DFT results

When the insertion reaction SiH$_{3}$N(CH$_{3}$)$_{2}$ + SiF$_{2}$ → CH$_{3}$N(CH$_{3}$)SiH$_{2}$SiHF$_{2}$ in the gas phase is calculated with PBE0-D3(BJ)//ωB97X-D3(BJ) (remark: the same calculation in ωB97M-V missed its lab check on activation energies), the activation enthalpy at 298 K relative to the separated reactants on the singlet surface is 42.5 kJ/mol. When the gas-phase reaction AlH2(vinyl) → AlH + C2H4 is calculated with ωB97M(2)//ωB97M-V (remark: not checked against measurements), the enthalpy of activation at 298 K (one step) is 286.0 kJ/mol.